Computed values

Calculations on a surface N atom (bonded to 3 Al, and to Ru of the adsorbate; level with the adsorbate-free surface's top heavy atom; one of 2 alike) beside intact adsorbed RuCp2 on pristine AlN(10-10) (adsorption density 1.08 nm⁻²) with r²SCAN+rVV10 (remark: partly dissociated, with a bond stretched by over 18%) yield a shortest bond length N-Al of 1.81 Å, a longest bond length N-Al of 1.88 Å and a bond length N-Ru (to the adsorbate) of 2.30 Å.